DFT results

Formula & Functional & Remark & ΔWF on adsorption, 1.44 nm² per adsorbate [eV] & Maximum harmonic vibrational wavenumber of the adsorbate [1/cm] \\
\hline
Ti(cyclo[CCHCHCHCHCH])(C6H6) adsorbed on Si/Ti-terminated Ti5Si3(0001) & rev-vdW-DF2 & the program warned about an electronic state & -0.70 & 3090 \\